Task: estimate the PBEsol result for a two-dimensional (2D) nanosheet of ordered W₀.₅Mo₀.₅Te₂.
Answer: theoretical band gap 1.08 eV